When a Cl atom (bonded to 3 Ru of the surface) of the adsorbed product of the step MoO2Cl2 → MoO2Cl* + Cl* on O-precovered Ru(0001) (0.25 ML, hcp sites, 2×2) (coverage 0.99 × 10¹⁴ cm⁻²) is calculated with PBEsol ΔSCF on r2SCAN+rVV10 geometries (remark: not checked against measurements; the product may have lower forms), the Cl 2p3/2 core-electron binding energy shift (ΔCEBE) relative to Cl bound to Mo in an isolated MoO₂Cl₂ molecule once the adsorbate-free substrate's work function is added is -2.56 eV.
We ran PBEsol ΔSCF on r2SCAN+rVV10 geometries on a Cl atom (in Cl3Hf; bonded to Hf) of the adsorbed product of the step HfCl4 → HfCl3* + Cl* on pristine (110) facet of rutile-type SnO₂ (coverage 0.78 × 10¹⁴ cm⁻²) (remark: not checked against measurements; the product may have lower forms) and found that its ΔBE(Cl 2p3/2) vs. Cl bonded to Hf in HfCl₄(g) is -1.09 eV.
When a Cl atom (bonded to Ta, and to 2 Mo of the surface; one of 2 alike) of intact adsorbed TaCl5 on Mo(110) surface with a 1/2 ML (2×1) oxygen overlayer in threefold sites (coverage 0.89 × 10¹⁴ cm⁻²) is calculated with r2SCAN ΔSCF on r2SCAN+rVV10 geometries (remark: not checked against measurements; at best metastable, as a reacted form is lower), the Cl 2p3/2 binding energy shift relative to Cl bonded to Ta in gas-phase TaCl₅ (2.32 Å from its heavy neighbor), with the adsorbate-free surface's work function added is -1.55 eV, the initial-state part of the Cl 2p3/2 shift (relative to Cl bonded to Ta in gaseous TaCl5, 2.32 Å from its heavy neighbour, after adding the adsorbate-free surface's work function) is 0.81 eV and the final-state (screening) part of the Cl 2p3/2 shift (relative to Cl bonded to Ta in gaseous TaCl5, 2.32 Å from its heavy neighbour, after adding the adsorbate-free surface's work function) is -2.36 eV.
We ran r2SCAN ΔSCF on r2SCAN+rVV10 geometries on a Cl atom (bonded to Zr; one of 2 alike) of intact adsorbed ZrCl4 on adsorbate-free (111) surface of CoSi₂ with Si/Co/Si as its top three atomic layers (coverage 0.91 × 10¹⁴ cm⁻²) (remark: not checked against measurements; at best metastable, as a reacted form is lower) and found that its Cl 2p3/2 core-electron binding energy shift (ΔCEBE) relative to Cl bound to Zr in an isolated ZrCl₄ molecule once the adsorbate-free substrate's work function is added is -2.64 eV, its initial-state Cl 2p3/2 chemical shift referenced to Zr-bonded Cl in the free ZrCl₄ molecule, after adding the surface's pre-adsorption work function is -0.59 eV and its final-state contribution to the Cl 2p3/2 core-level shift relative to Cl bonded to Zr in gas-phase ZrCl₄, with the work function of the adsorbate-free surface added is -2.05 eV.
When a Cl atom (bonded to Hf of the surface; accepting an H bond from O) of reacted ZrCl4 (split into Cl3Zr (on Hf and O) and Cl (on Hf)) on HfO₂(-111) (monoclinic, hydroxylated, 2.3 terminal OH nm⁻² + 2.3 bridging OH nm⁻²) (coverage 0.76 × 10¹⁴ cm⁻²) is calculated with PBEsol ΔSCF on r2SCAN+rVV10 geometries (remark: not checked against measurements; other products may be lower), the ΔBE(Cl 2p3/2) vs. Cl bonded to Zr in ZrCl₄(g) is -3.33 eV.
We ran PBEsol ΔSCF on r2SCAN+rVV10 geometries on a Cl atom (bonded to Si of the surface; one of 2 alike) of reacted SOCl2 (split into OS (on Si) and 2 × Cl (on Si)) on bare Si(100), with buckled dimers (p(2×2)) (coverage 0.85 per nm²) (remark: not checked against measurements; other products may be lower) and found that its ΔBE(Cl 2p3/2) vs. Cl bonded to S in SOCl₂(g) is -2.55 eV.
When a Cl atom (bonded to Si; Cl-Si 2.05 Å; one of 2 alike) of intact adsorbed Si2Cl6 on bare C54-TiSi2(001) (coverage 0.64 per nm²) is calculated with r2SCAN ΔSCF on r2SCAN+rVV10 geometries (remark: not checked against measurements; the thin slab distorts; the surface is metastable, as it has a lower form; partly dissociated, with a bond stretched by over 18%; at best metastable, as a reacted form is lower; a bond of the surface opens; a charge-transfer final state, so the main line may lie higher), the Cl 2p3/2 core-electron binding energy shift (ΔCEBE) relative to Cl bound to Si in an isolated Si₂Cl₆ molecule once the adsorbate-free substrate's work function is added is -2.78 eV and the final-state contribution to the Cl 2p3/2 core-level shift relative to Cl bonded to Si in gas-phase Si₂Cl₆, with the work function of the adsorbate-free surface added is -1.79 eV.
When a Cl atom (bonded to Ta) of intact adsorbed TaCl5 on uncovered (111) face of copper (coverage 1.14 × 10¹⁴ cm⁻²) is calculated with r2SCAN ΔSCF on r2SCAN+rVV10 geometries (remark: not checked against measurements; a charge-transfer final state, so the main line may lie higher), the Cl 2p3/2 binding energy shift relative to Cl bonded to Ta in gas-phase TaCl₅ (2.27 Å from its heavy neighbor), with the adsorbate-free surface's work function added is -3.42 eV and the final-state (screening) part of the Cl 2p3/2 shift (relative to Cl bonded to Ta in gaseous TaCl5, 2.27 Å from its heavy neighbour, after adding the adsorbate-free surface's work function) is -2.32 eV.
We ran RPBE ΔSCF on r2SCAN+rVV10 geometries on a Cl atom (bonded to Mo, and to Rh of the surface) of intact adsorbed MoO2Cl2 on uncovered (111) face of rhodium (coverage 1.01 × 10¹⁴ cm⁻²) (remark: not checked against measurements; at best metastable, as a reacted form is lower) and found that its Cl 2p3/2 core-electron binding energy shift (ΔCEBE) relative to Cl bound to Mo in an isolated MoO₂Cl₂ molecule once the adsorbate-free substrate's work function is added is -2.85 eV.
We ran HSE06 ΔSCF on r2SCAN+rVV10 geometries on a Cl atom (in Cl3Si; bonded to Si; accepting an H bond from O; one of 3 alike) of reacted SiCl4 (split into Cl3Si (on O) and Cl (on Si)) on dehydrated amorphous SiO₂ surface exposing strained silicon atoms and bearing 1.4 free OH groups per square nanometer (coverage 0.69 × 10¹⁴ cm⁻²) (remark: not checked against measurements; one small patch, and a learned potential made the glass; the surface is metastable, as it has a lower form; other products may be lower) and found that its ΔBE(Cl 2p3/2) vs. Cl bonded to Si in SiCl₄(g) is -0.56 eV.
We ran PBEsol ΔSCF on r2SCAN+rVV10 geometries on a Cl atom (bonded to Al of the surface) of reacted TiCl4 (split into Cl3Ti (on Al and O) and Cl (on Al)) on bare amorphous Al₂O₃ substrate (coverage 0.90 × 10¹⁴ cm⁻²) (remark: not checked against measurements; one small patch, and a learned potential made the glass; other products may be lower) and found that its ΔBE(Cl 2p3/2) vs. Cl bonded to Ti in TiCl₄(g) is -1.75 eV.
We ran r2SCAN ΔSCF on r2SCAN+rVV10 geometries on a Cl atom (bonded to Si of the surface; one of 2 alike) of reacted SnCl4 (split into Cl2Sn (on Ni and Si) and 2 × Cl (on Si)) on bare, unpassivated NiSi(010) (space group No. 62, Pnma setting, b shortest) (coverage 0.89 × 10¹⁴ cm⁻²) (remark: not checked against measurements; the thin slab distorts; the surface is metastable, as it has a lower form; other products may be lower) and found that its Cl 2p3/2 core-electron binding energy shift (ΔCEBE) relative to Cl bound to Sn in an isolated SnCl₄ molecule once the adsorbate-free substrate's work function is added is -2.83 eV, its initial-state Cl 2p3/2 chemical shift referenced to Sn-bonded Cl in the free SnCl₄ molecule, after adding the surface's pre-adsorption work function is -0.49 eV and its final-state contribution to the Cl 2p3/2 core-level shift relative to Cl bonded to Sn in gas-phase SnCl₄, with the work function of the adsorbate-free surface added is -2.34 eV.
When a Cl atom (bonded to 3 Zn of the surface) of the adsorbed product of the step MoO2Cl* → MoO2* + Cl* (earlier: MoO2Cl2 dissociates at its bond to Cl) on bare wurtzite ZnO(10-10) (coverage 0.75 per nm²) is calculated with HSE06 ΔSCF on r2SCAN+rVV10 geometries (remark: not checked against measurements; the product may have lower forms), the ΔBE(Cl 2p3/2) vs. Cl bonded to Mo in MoO₂Cl₂(g) is -2.12 eV.
We ran r2SCAN ΔSCF on r2SCAN+rVV10 geometries on a Cl atom (in Cl2Ti; bonded to Ti) of the adsorbed product of the step TiCl3* → TiCl2* + Cl* (earlier: TiCl4 dissociates at its bond to Cl) on uncovered (111) face of iridium (coverage 0.98 × 10¹⁴ cm⁻²) (remark: not checked against measurements; the product may have lower forms) and found that its Cl 2p3/2 core-electron binding energy shift (ΔCEBE) relative to Cl bound to Ti in an isolated TiCl₄ molecule once the adsorbate-free substrate's work function is added is -2.46 eV, its initial-state Cl 2p3/2 chemical shift referenced to Ti-bonded Cl in the free TiCl₄ molecule, after adding the surface's pre-adsorption work function is -0.46 eV and its final-state contribution to the Cl 2p3/2 core-level shift relative to Cl bonded to Ti in gas-phase TiCl₄, with the work function of the adsorbate-free surface added is -2.00 eV.
When a Cl atom (in ClMoO2; bonded to Mo, and to Ti of the surface) of the adsorbed product of the step MoO2Cl2 → MoO2Cl* + Cl* on bare anatase TiO2(101) (coverage 0.86 per nm²) is calculated with PBEsol ΔSCF on r2SCAN+rVV10 geometries (remark: not checked against measurements; the product may have lower forms), the ΔBE(Cl 2p3/2) vs. Cl bonded to Mo in MoO₂Cl₂(g) is -1.47 eV.
We ran PBEsol ΔSCF on r2SCAN+rVV10 geometries on a Cl atom (in C3H7Cl2Si; bonded to Si, and to Zr of the surface; Cl-Si 2.20 Å, Cl-surface Zr 2.74 Å) of reacted Si(nPr)Cl3 (split into C3H7Cl2Si (on O and Zr) and Cl (on Zr)) on ZrO₂(-111) (monoclinic, hydroxylated, bridging OH at 4.5 nm⁻²) (coverage 0.75 × 10¹⁴ cm⁻²) (remark: not checked against measurements; other products may be lower) and found that its core-level Cl 2p3/2 binding-energy shift (relative to Cl bonded to Si in gaseous Si(nPr)Cl3) is -1.78 eV.
We ran PBEsol ΔSCF on r2SCAN+rVV10 geometries on a Cl atom (bonded to Mg of the surface; accepting an H bond from O) of reacted HCl (split into Cl (on Mg) and H (on O)) on bare MgO(100) (coverage 0.71 per nm²) (remark: not checked against measurements; other products may be lower) and found that its ΔBE(Cl 2p3/2) vs. Cl bonded to H in HCl(g) is -5.23 eV.
We ran PBEsol ΔSCF on r2SCAN+rVV10 geometries on a Cl atom (bonded to Si, and to Ti of the surface; Cl-Si 2.24 Å, Cl-surface Ti 2.62 Å; one of 2 alike) of intact adsorbed Si2Cl6 on clean (100) surface of TiN (coverage 0.86 × 10¹⁴ cm⁻²) (remark: not checked against measurements; partly dissociated, with a bond stretched by over 18%) and found that its Cl 2p3/2 core-electron binding energy shift (ΔCEBE) relative to Cl bound to Si in an isolated Si₂Cl₆ molecule once the adsorbate-free substrate's work function is added is -4.17 eV.
When a Cl atom (in Cl3Ti; bonded to Ti, and to Ga of the surface) of the adsorbed product of the step O-H* + TiCl4 → O-TiCl3* + HCl on non-crystalline InGaZnO₄ carrying 6.9 OH per nm² of surface (coverage 0.86 × 10¹⁴ cm⁻²) is calculated with PBEsol ΔSCF on r2SCAN+rVV10 geometries (remark: not checked against measurements; one small patch, and a learned potential made the glass; the surface is metastable, as it has a lower form; the product may have lower forms), the ΔBE(Cl 2p3/2) vs. Cl bonded to Ti in TiCl₄(g) is -1.97 eV.
We ran r2SCAN ΔSCF on r2SCAN+rVV10 geometries on a Cl atom (bonded to Si; one of 2 alike) of intact adsorbed SiCl2 on (0001)-oriented β-Si₃N₄ with surface concentrations of 6.0 × 10¹⁴ NH₂/cm² and 6.0 × 10¹⁴ NH/cm² (coverage 0.67 × 10¹⁴ cm⁻²) (remark: not checked against measurements; at best metastable, as a reacted form is lower) and found that its ΔBE(Cl 2p3/2) vs. Cl bonded to Si in SiCl₂(g) is -3.47 eV, its initial-state component of the Cl 2p3/2 binding energy shift with respect to Cl bound to Si in gaseous SiCl₂ is -2.36 eV and its final-state component ΔE_final of the Cl 2p3/2 shift from Cl bonded to Si in SiCl₂ gas is -1.11 eV.
When a Cl atom (bonded to Al and 2 Ru of the surface) of reacted MoOCl4 (split into Cl3MoO (on Al and Ru) and Cl (on Al and Ru)) on clean (110) surface of RuAl (coverage 1.00 × 10¹⁴ cm⁻²) is calculated with PBEsol ΔSCF on r2SCAN+rVV10 geometries (remark: not checked against measurements; other products may be lower), the Cl 2p3/2 core-electron binding energy shift (ΔCEBE) relative to Cl bound to Mo in an isolated MoOCl₄ molecule once the adsorbate-free substrate's work function is added is -2.19 eV.
When a Cl atom (bonded to Al; accepting an H bond from N) of intact adsorbed AlMe2Cl on AlN(0001) with its top Al layer fully capped by NH₂ and NH₃ in a 3:1 ratio (coverage 1.00 × 10¹⁴ cm⁻²) is calculated with r2SCAN ΔSCF on r2SCAN+rVV10 geometries (remark: not checked against measurements; the slab has an unscreened polarization field), the core-level Cl 2p3/2 binding-energy shift (relative to Cl bonded to Al in gaseous AlMe2Cl) is -2.90 eV, the initial-state part of the Cl 2p3/2 shift (relative to Cl bonded to Al in gaseous AlMe2Cl) is -1.75 eV and the final-state (screening) part of the Cl 2p3/2 shift (relative to Cl bonded to Al in gaseous AlMe2Cl) is -1.15 eV.